Relaxed structures from a DFT study of interstitial O near the interface of SiO2 on 4H-SiC(11-20)

They can include metastable forms and reference structures, such as a clean host or a free molecule. Learned potentials proposed many of the starting structures, and made any amorphous part.

A periodic cell (C160H8O115Si212, charge -2), relaxed in HSE06:
495
Lattice="10.6618 10.0772 0 -10.6618 10.0772 0 0.455 0.5969 26.1351" pbc="T T T"
Si 4.803 5.309 0.191
C 4.601 7.158 0.614
C -4.251 9.521 0.626
Si -7.88 10.218 0.642
Si 2.793 10.248 0.648
C -7.864 12.117 0.596
C -2.527 12.165 0.554
C 2.833 12.169 0.615
C 8.099 12.214 0.558
C -6.112 7.074 0.676
Si -4.322 7.627 0.681
Si 6.424 7.669 0.693
C 6.429 9.569 0.667
Si -2.542 10.279 0.74
Si 8.124 10.313 0.745
Si 4.571 15.267 0.747
Si -0.823 15.413 0.724
Si 1.009 2.621 0.779
C 0.923 4.514 0.79
Si -0.731 5.341 0.811
C -0.594 7.207 0.761
C -9.598 9.493 0.767
C 1.075 9.515 0.77
Si 1.024 12.722 0.784
Si -4.305 12.836 0.766
Si 6.327 12.808 0.809
C 0.899 14.611 0.774
C -4.262 14.66 0.845
C -0.626 17.285 0.759
C -4.329 4.6 0.856
Si 1.2 7.668 0.904
Si 1.153 17.73 0.9
Si -1.645 12.809 2.144
Si 0.122 0.164 2.237
Si -1.639 2.735 2.159
C 3.696 4.558 2.234
C -3.386 7.108 2.235
Si 3.752 7.685 2.221
Si -1.603 7.766 2.246
C -6.992 9.608 2.207
C 3.675 9.616 2.207
Si -5.221 10.242 2.161
Si 0.126 10.247 2.237
Si 5.445 10.234 2.184
Si -6.953 12.802 2.164
Si 3.695 12.751 2.207
Si -1.626 17.836 2.25
C 0.112 2.049 2.279
C -1.637 4.622 2.294
Si 1.969 5.141 2.275
Si -3.409 5.227 2.334
C 7.271 7.117 2.288
Si -6.95 7.712 2.26
C -1.643 9.647 2.251
C 9.014 9.658 2.251
C -5.196 12.116 2.253
C 0.122 12.13 2.275
C 5.455 12.124 2.291
C 3.671 14.633 2.256
C -1.639 14.696 2.27
Si 1.887 15.237 2.283
Si -3.425 15.3 2.304
C 2.003 7.025 2.378
C 1.979 17.104 2.384
Si 4.566 5.182 3.727
C -4.308 9.617 3.729
C 6.354 9.621 3.748
Si -7.861 10.252 3.749
C -7.863 12.132 3.738
C -2.529 12.162 3.731
C 8.13 12.167 3.737
Si 1.024 2.685 3.794
C -4.317 4.575 3.833
C 1.017 4.564 3.82
Si -0.738 5.211 3.816
C -6.048 7.099 3.784
C -0.736 7.112 3.795
C 4.616 7.096 3.778
Si -4.282 7.737 3.769
Si 1.053 7.711 3.818
Si 6.377 7.727 3.788
C -9.633 9.606 3.776
C 1.031 9.606 3.775
Si 2.804 10.238 3.75
Si -2.537 10.274 3.764
Si 8.123 10.271 3.77
C 2.791 12.135 3.756
Si -4.316 12.769 3.771
Si 1.01 12.756 3.799
Si 6.35 12.763 3.801
C 1.013 14.636 3.826
C -4.313 14.651 3.829
Si -0.758 15.288 3.793
Si 4.572 15.279 3.789
C -0.741 17.191 3.799
Si 1.034 17.795 3.828
Si 0.134 0.169 5.308
C 0.129 2.059 5.33
Si -1.642 2.694 5.295
C -1.644 4.581 5.341
C 3.695 4.577 5.322
Si -3.417 5.211 5.343
Si 1.923 5.197 5.328
C -3.404 7.106 5.316
C 7.256 7.105 5.336
Si -6.961 7.726 5.309
Si -1.631 7.734 5.316
Si 3.706 7.715 5.296
C -6.972 9.612 5.297
C -1.647 9.624 5.307
C 3.69 9.611 5.3
C 9.015 9.625 5.31
Si -5.199 10.249 5.28
Si 0.134 10.243 5.308
Si 5.463 10.244 5.292
C -5.198 12.137 5.317
C 0.126 12.134 5.333
C 5.46 12.139 5.332
Si -6.977 12.768 5.278
Si -1.649 12.772 5.288
Si 3.682 12.759 5.297
C 3.685 14.65 5.326
C -1.644 14.658 5.332
Si -3.426 15.284 5.331
Si 1.911 15.28 5.336
Si -1.639 17.808 5.32
C 1.927 7.096 5.354
C 1.926 17.175 5.355
Si 4.579 5.203 6.843
C -6.073 7.1 6.845
C 4.588 7.101 6.845
Si -4.3 7.73 6.841
Si 6.361 7.726 6.849
C -4.31 9.617 6.832
C 6.352 9.617 6.842
Si -7.862 10.248 6.831
Si 2.799 10.242 6.833
Si 8.127 10.25 6.84
Si -2.534 10.252 6.837
C -7.865 12.14 6.833
C -2.537 12.144 6.841
C 2.793 12.138 6.84
C 8.125 12.144 6.843
Si -4.315 12.766 6.847
Si 1.021 2.687 6.857
C -4.309 4.577 6.874
C 1.025 4.575 6.873
Si -0.746 5.209 6.86
C -0.743 7.106 6.858
Si 1.034 7.725 6.863
C -9.639 9.616 6.853
C 1.021 9.615 6.854
Si 1.016 12.763 6.86
Si 6.349 12.765 6.858
C -4.307 14.653 6.874
C 1.022 14.651 6.874
Si -0.753 15.286 6.854
Si 4.579 15.284 6.853
C -0.743 17.183 6.86
Si 1.031 17.805 6.867
C 0.127 2.066 8.406
Si -1.648 2.691 8.381
C -1.639 4.579 8.394
C 3.692 4.575 8.393
Si -3.413 5.21 8.394
Si 1.919 5.206 8.397
C -3.408 7.105 8.381
C 1.923 7.103 8.4
C 7.254 7.104 8.389
Si -6.964 7.726 8.371
Si -1.634 7.73 8.382
Si 3.698 7.723 8.369
C -6.976 9.614 8.376
C -1.647 9.619 8.381
C 3.685 9.613 8.379
C 9.015 9.619 8.383
Si -5.201 10.248 8.369
Si 0.129 10.249 8.385
Si 5.46 10.246 8.375
C -5.203 12.14 8.393
C 0.125 12.142 8.408
C 5.457 12.141 8.399
Si -6.98 12.764 8.366
Si -1.651 12.768 8.379
Si 3.68 12.762 8.373
C -1.64 14.656 8.392
C 3.69 14.651 8.393
Si -3.416 15.285 8.392
Si 1.915 15.284 8.399
C 1.923 17.18 8.401
Si -1.635 17.806 8.384
Si 0.13 20.327 8.385
Si 1.014 2.69 9.943
C -4.301 4.577 9.934
C 1.031 4.578 9.942
Si -0.743 5.21 9.916
Si 4.586 5.204 9.92
C -6.067 7.098 9.898
C -0.736 7.105 9.919
C 4.594 7.098 9.9
Si -4.294 7.729 9.908
Si 1.035 7.73 9.925
Si 6.368 7.728 9.912
C -9.648 9.622 9.929
C -4.315 9.618 9.914
C 1.013 9.622 9.93
C 6.346 9.618 9.918
Si -7.87 10.244 9.909
Si -2.539 10.249 9.91
Si 2.791 10.242 9.911
Si 8.123 10.248 9.912
C -7.874 12.136 9.9
C -2.543 12.143 9.923
C 2.786 12.135 9.904
C 8.119 12.143 9.922
Si -4.319 12.765 9.929
Si 1.012 12.767 9.945
Si 6.343 12.765 9.934
C -4.301 14.654 9.935
C 1.029 14.654 9.942
Si -0.745 15.287 9.915
Si 4.585 15.282 9.921
C -0.736 17.182 9.92
Si 1.034 17.807 9.926
C -3.379 7.106 11.438
C 7.283 7.106 11.441
Si -6.955 7.714 11.421
Si 3.707 7.713 11.422
C -6.983 9.604 11.45
C -1.655 9.624 11.448
C 9.007 9.623 11.449
Si -5.22 10.253 11.445
Si 5.442 10.252 11.448
Si -6.994 12.758 11.426
Si 3.666 12.758 11.429
C 0.11 2.081 11.507
Si -1.66 2.692 11.454
C -1.627 4.58 11.451
C 3.697 4.563 11.459
Si -3.403 5.209 11.458
Si 1.932 5.211 11.47
C 1.932 7.105 11.457
Si -1.609 7.737 11.45
C 3.678 9.604 11.453
Si 0.12 10.26 11.466
C -5.218 12.144 11.476
C 5.442 12.145 11.479
C 0.109 12.159 11.51
Si -1.661 12.77 11.456
C 3.696 14.64 11.458
C -1.627 14.657 11.451
Si -3.405 15.286 11.459
Si 1.93 15.288 11.47
C 1.932 17.182 11.457
Si -1.609 17.813 11.451
Si 0.121 20.337 11.465
C -6.009 7.037 12.893
C 4.652 7.037 12.895
Si -4.277 7.742 12.944
Si 6.385 7.741 12.946
C -7.929 12.113 12.906
C 2.732 12.113 12.909
C -4.283 4.572 13.012
C 1.082 4.623 13.043
Si -0.71 5.233 12.959
Si 4.598 5.159 12.998
C -0.705 7.115 12.995
Si 1.077 7.746 13.003
C -4.358 9.632 12.979
C 0.999 9.622 13.002
C 6.304 9.632 12.982
Si -7.896 10.233 12.979
Si -2.579 10.229 12.976
Si 2.765 10.233 12.982
Si 8.083 10.228 12.976
C -2.579 12.126 12.991
C 8.082 12.126 12.986
Si -4.333 12.765 13.028
Si 6.328 12.765 13.029
C -4.283 14.648 13.014
C 1.081 14.701 13.044
Si 4.599 15.237 12.996
Si -0.712 15.31 12.96
C -0.704 17.192 12.995
Si 1.076 17.823 13.003
C 1 19.699 13.001
Si 1.016 2.725 13.053
Si 1.014 12.803 13.057
Si -1.685 2.734 14.427
Si -6.801 7.686 14.387
Si 3.863 7.686 14.391
Si -7.093 12.675 14.424
Si 3.569 12.676 14.426
Si -1.686 12.812 14.437
C -1.625 4.614 14.465
Si -3.376 5.305 14.484
C -3.4 7.165 14.494
C 2.079 7.21 14.524
C 7.263 7.164 14.493
Si -1.64 7.704 14.514
C -6.948 9.527 14.477
C 3.713 9.527 14.481
C -1.675 9.56 14.456
C 8.988 9.56 14.457
Si 0.033 10.222 14.498
Si 10.697 10.22 14.498
C -1.627 14.692 14.469
Si -3.379 15.382 14.488
C 2.078 17.288 14.526
Si -1.639 17.781 14.514
C 0.059 2.041 14.582
C 3.725 4.499 14.583
Si 1.994 5.329 14.587
Si -5.218 10.224 14.564
Si 5.444 10.225 14.568
C -5.306 12.121 14.554
C 0.058 12.12 14.589
C 5.356 12.123 14.558
C 3.726 14.578 14.581
Si 1.994 15.408 14.587
H -2.168 9.936 15.36
H 8.496 9.935 15.361
H -7.782 12.164 15.625
H 2.879 12.167 15.627
O -5.902 7.273 15.723
O 4.765 7.276 15.727
O -4.229 5.011 15.846
O 0.96 5.063 15.812
O -0.964 6.924 15.837
O -7.603 9.483 15.786
O -4.463 9.472 15.819
O 0.56 9.47 15.847
O 3.054 9.48 15.788
O 6.202 9.473 15.82
O -5.184 12.769 15.85
O -4.234 15.089 15.849
O 0.962 15.141 15.813
O -0.957 17.005 15.836
O 0.563 19.546 15.848
Si -0.645 5.317 15.898
Si 1.779 8.411 15.949
O 8.453 12.424 15.948
O 5.474 12.773 15.854
Si -0.644 15.398 15.898
O 0.332 2.439 15.969
Si -4.368 7.828 15.964
Si 6.301 7.829 15.965
O -2.205 12.427 15.962
O 0.332 12.516 15.979
Si -5.673 14.354 15.984
Si 4.991 14.361 15.979
Si 1.786 18.49 15.954
Si -0.978 2.813 16.924
Si -0.975 12.898 16.938
O -1.059 4.43 17.2
O -1.056 14.517 17.203
O 1.634 7.62 17.336
O 1.663 17.705 17.348
O 4.36 4.581 17.423
O -3.735 7.501 17.425
O 6.96 7.504 17.413
O 4.371 14.686 17.418
O -0.984 2.072 18.32
O -0.974 12.183 18.348
Si 1.699 7.806 18.938
Si -3.516 8.111 18.926
Si 7.169 8.132 18.91
O -2.078 8.862 18.991
O 8.596 8.913 18.97
Si -6.117 14.359 18.994
Si 4.55 14.369 18.985
Si 1.717 17.87 18.953
O 5.84 9.034 19.115
O -7.377 8.06 19.233
O 3.27 8.075 19.189
O -4.824 9.038 19.163
O 0.594 8.926 19.337
O -6.629 12.884 19.313
O 3.934 12.938 19.297
O -4.557 14.441 19.373
O 6.112 14.362 19.36
O 0.602 18.971 19.359
O 3.75 10.477 19.539
O -6.942 10.443 19.648
O 1.373 6.486 19.82
Si 4.388 9.048 19.818
O 1.406 16.537 19.825
Si -1.332 2.123 19.894
O 3.692 5.319 19.856
Si -6.269 9.027 19.882
Si -1.347 12.222 19.92
O 3.774 15.45 19.87
Si -0.851 9.219 20.011
Si -0.845 19.293 20.016
O -3.479 7.054 20.136
O 7.241 7.101 20.133
O 7.78 12.529 20.14
O -2.888 12.597 20.146
Si 3.305 11.819 20.242
O 1.745 2.017 20.279
Si -7.331 11.833 20.289
O 1.709 12.021 20.269
O -1.016 10.752 20.444
O 9.715 10.757 20.448
O -0.476 3.228 20.688
Si -3.795 13.822 20.665
Si 6.874 13.752 20.654
Si 2.44 5.722 20.788
O -0.466 13.277 20.756
Si 2.484 15.78 20.781
Si 0.987 2.995 21.319
O -2.939 4.855 21.33
Si 1.02 13.036 21.323
O -2.942 14.993 21.342
O 1.729 4.423 21.414
O -0.928 8.433 21.407
O -6.081 8.645 21.435
O 4.537 8.716 21.377
O 1.799 14.449 21.358
O -0.969 18.507 21.406
Si -3.486 6.344 21.593
Si -3.511 16.477 21.596
O -4.867 13.354 21.749
O 3.748 11.832 21.788
O -6.9 11.852 21.837
O 5.822 13.28 21.754
O 2.994 6.655 21.983
O 3.023 16.678 22.017
O 5.608 6.45 22.057
O -4.998 6.371 22.175
Si -6.257 7.364 22.407
Si 4.37 7.44 22.366
O -2.525 6.988 22.712
Si -5.627 12.32 22.709
Si 5.009 12.259 22.689
O 0.942 2.285 22.777
Si -1.664 8.348 22.84
O 1.084 12.368 22.797
O -2.587 17.12 22.75
Si -1.687 18.453 22.854
O 5.897 10.98 23.036
O -4.677 11.075 23.018
O -2.687 9.541 23.157
O 7.998 9.615 23.158
O 4.295 8.047 23.84
O -6.273 7.876 23.928
O -0.521 8.27 23.985
Si -3.407 10.747 23.968
Si 7.187 10.739 23.985
O -2.42 12.019 23.993
O 8.036 12.122 23.98
O 4.55 12.979 24.044
O -0.524 18.39 23.973
O -0.656 3.754 24.072
O -6.133 12.995 24.063
O -0.539 13.825 24.064
Si 0.805 3.082 24.183
Si 0.919 13.19 24.183
O 2.172 3.937 24.322
O 2.269 14.093 24.357
O -2.991 14.5 24.429
O -3.085 4.571 24.478
Si -2.041 3.31 24.797
Si -1.927 13.359 24.797
O 6.046 6.168 24.855
Si 3.573 3.626 25.142
Si 3.668 13.735 25.152
Si -6.711 8.338 25.406
Si 3.984 8.427 25.368
Si -0.352 8.955 25.437
O -4.168 10.468 25.403
O 6.479 10.473 25.439
Si -3.058 15.918 25.37
Si -0.413 19.04 25.446
O -3.222 7.406 25.49
O -6.799 9.971 25.505
O 3.849 10.065 25.479
O 9.158 10.166 25.548
O 4.025 5.072 25.622
Si -2.897 5.792 25.553
O -1.534 10.048 25.573
O 0.951 9.956 25.568
O 0.822 12.502 25.647
O 4.345 15.163 25.554
O -1.345 15.705 25.627
O 0.946 19.993 25.566
O 0.715 2.425 25.664
O -1.291 5.643 25.718
O 7.813 7.596 25.672
O 2.504 7.79 25.719
O 2.472 17.801 25.729
H -4.634 12.959 25.757
H 6.01 12.968 25.778
H 1.891 15.593 26.041
H 1.909 5.503 26.056
